formula  system  functional  remark  result
clean (0001) surface of β-Si3N4  C atom (in C8H12Pt; bonded to H and 2 C, and to Si of the surface) of reacted Pt(MeCp)Me3 (split into C9H15Pt (on N and Si) and H (on N)), surface concentration Γ = 0.67 nm⁻²  r2SCAN ΔSCF on r2SCAN+rVV10 geometries  its lab check passed, but had no case like this; the surface is metastable, as it has a lower form; other products may be lower  C 1s core ionization energy (relative to the vacuum level of the surface with no adsorbate, calibrated using one experimental peak) 289.83 eV
amorphous HfO2 surface with F at an areal density of 6.7 atoms/nm²  C atom (bonded to 3 H and Ga; C-Ga 1.99 Å) of intact adsorbed GaMe3, surface concentration Γ = 0.84 nm⁻²  r2SCAN ΔSCF on r2SCAN+rVV10 geometries  its lab check passed, but had no case like this; one small patch, and a learned potential made the glass; the surface is metastable, as it has a lower form  C 1s core ionization energy (relative to the vacuum level of the surface with no adsorbate, calibrated using one experimental peak) 289.18 eV
pristine GaN(10-10)  C atom (bonded to H and 2 C, and to Ga of the surface) of intact adsorbed Pt(MeCp)Me3, surface concentration Γ = 1.01 nm⁻²  r2SCAN ΔSCF on r2SCAN+rVV10 geometries  its lab check passed, but had no case like this; partly dissociated, with a bond stretched by over 18%; at best metastable, as a reacted form is lower  C 1s core ionization energy (relative to the vacuum level of the surface with no adsorbate, calibrated using one experimental peak) 289.03 eV
bare wurtzite ZnO(10-10)  C atom (in C5HF6O2; bonded to H and 2 C) of reacted hexafluoroacetylacetone (enol) (split into C5HF6O2 (on Zn) and H (on O)), coverage 0.75 per nm²  HSE06 ΔSCF on r2SCAN+rVV10 geometries  its lab check passed, but had no case like this; other products may be lower  C 1s core ionization energy (relative to the vacuum level of the surface with no adsorbate, calibrated using one experimental peak) 289.97 eV
pristine TiN(100)  C atom (in C4H10O3P; bonded to 3 H and C) of reacted BuPO3H2 (split into C4H10O3P (on Ti) and H (on Ti)), surface concentration Γ = 0.56 nm⁻²  RPBE ΔSCF on r2SCAN+rVV10 geometries  its lab check passed, but had no case like this; other products may be lower; the hole is probably overscreened in this small cell; a charge-transfer final state, so the main line may lie higher  binding energy of the C 1s photoemission line (zero at the Fermi level, calibrated using one measured line) 286.15 eV
bare θ-TaN(0001), ending in Ta  C atom (in C3H7O; bonded to H, O and 2 C) of reacted iPrOH (split into C3H7O (on Ta) and H (on Ta)), surface concentration Γ = 1.12 nm⁻²  RPBE ΔSCF on r2SCAN+rVV10 geometries  its lab check passed, but had no case like this; the surface is metastable, as it has a lower form; other products may be lower  binding energy of the C 1s photoemission line (zero at the Fermi level, calibrated using one measured line) 286.51 eV
pristine AlN(10-10)  C atom (in C9H24HfN3; bonded to 3 H and N; C-N 1.47 Å) of reacted Hf(NEtMe)4 (split into C9H24HfN3 (on Al and N) and C3H8N (on Al)), surface concentration Γ = 0.59 nm⁻²  PBEsol ΔSCF on r2SCAN+rVV10 geometries  its lab check passed, but had no case like this; other products may be lower  C 1s core ionization energy (relative to the vacuum level of the surface with no adsorbate, calibrated using one experimental peak) 290.22 eV
hydroxylated α-Al2O3(0001), with 15.3 bridging OH per nm²  C atom (in a molecule with no bond to the surface; bonded to 3 H and C; one of 3 alike) of intact adsorbed (2,4-dimethylpentadienyl)(ethylcyclopentadienyl)ruthenium, coverage 0.73 per nm²  HSE06 ΔSCF on r2SCAN+rVV10 geometries  its lab check passed, but had no case like this  C 1s core ionization energy (relative to the vacuum level of the surface with no adsorbate, calibrated using one experimental peak) 289.62 eV
hydroxylated hexagonal La2O3(0001), with 10.0 OH per nm²  C atom (in CH3AlCl; bonded to 3 H and Al) of the adsorbed product of the step O-H* + AlMe2Cl → O-AlMeCl* + CH4, coverage 0.83 per nm²  HSE06 ΔSCF on r2SCAN+rVV10 geometries  its lab check passed, but had no case like this; one of several forms of this termination; the surface is metastable, as it has a lower form; the product may have lower forms; a little less sure, as it converged slowly  C 1s core ionization energy (relative to the vacuum level of the surface with no adsorbate, calibrated using one experimental peak) 287.59 eV
amorphous InGaZnO4 surface at a coverage of 6.9 OH per nm²  C atom (in a molecule with no bond to the surface; bonded to H, 2 C and Ru; one of 10 alike) of intact adsorbed RuCp2, surface concentration Γ = 0.86 nm⁻²  r2SCAN ΔSCF on r2SCAN+rVV10 geometries  its lab check passed, but had no case like this; one small patch, and a learned potential made the glass; the surface is metastable, as it has a lower form  C 1s core ionization energy (relative to the vacuum level of the surface with no adsorbate, calibrated using one experimental peak) 289.60 eV
clean Si(100)-p(2×2) with buckled dimers  C atom (in C8H21N2Si; bonded to 3 C and N; C-C 1.52 to 1.53 Å, C-N 1.53 Å) of reacted SiH2(NHtBu)2 (split into C8H21N2Si (on Si) and H (on Si)), surface concentration Γ = 0.42 nm⁻²  r2SCAN ΔSCF on r2SCAN+rVV10 geometries  its lab check passed, but had no case like this; other products may be lower  C 1s core ionization energy (relative to the vacuum level of the surface with no adsorbate, calibrated using one experimental peak) 291.60 eV
clean Pt(111)  C atom (bonded to 3 H and O) of intact adsorbed MeOH, surface concentration Γ = 0.94 nm⁻²  RPBE ΔSCF on r2SCAN+rVV10 geometries  -  binding energy of the C 1s photoemission line (zero at the Fermi level, calibrated using one measured line) 285.73 eV
clean W(110)  C atom (in CH3; bonded to 3 H, and to 3 W of the surface) of the adsorbed product of the step GaMe3 → GaMe2* + Me*, surface concentration Γ = 0.88 nm⁻²  PBEsol ΔSCF on r2SCAN+rVV10 geometries  its lab check passed, but had no case like this; the product may have lower forms  binding energy of the C 1s photoemission line (zero at the Fermi level, calibrated using one measured line) 284.56 eV
clean Cu(100)  C atom (in CO; bonded to O, and to 4 Cu of the surface) of reacted Mo(CO)6 (split into C5MoO5 (on Cu) and CO (on Cu)), surface concentration Γ = 0.99 nm⁻²  PBEsol ΔSCF on r2SCAN+rVV10 geometries  its lab check passed, but had no case like this; other products may be lower  binding energy of the C 1s photoemission line (zero at the Fermi level, calibrated using one measured line) 285.58 eV
α-cristobalite SiO2(101) with 4.9 single silanols per nm²  C atom (in a molecule with no bond to the surface; bonded to 2 H, C and S; one of 2 alike) of intact adsorbed Et2S, coverage 0.61 per nm²  PBEsol ΔSCF on r2SCAN+rVV10 geometries  its lab check passed, but had no case like this  C 1s core ionization energy (relative to the vacuum level of the surface with no adsorbate, calibrated using one experimental peak) 290.75 eV
pristine (-111) facet of m-ZrO2  C atom (in C2H6N; bonded to 3 H and N; C-N 1.44 Å; one of 3 alike) of the adsorbed product of the step Hf(NMe2)3* → Hf(NMe2)2* + NMe2* (earlier: Hf(NMe2)4 dissociates at its bond to NMe2), surface concentration Γ = 0.75 nm⁻²  HSE06 ΔSCF on r2SCAN+rVV10 geometries  its lab check passed, but had no case like this; the product may have lower forms  C 1s core ionization energy (relative to the vacuum level of the surface with no adsorbate, calibrated using one experimental peak) 290.20 eV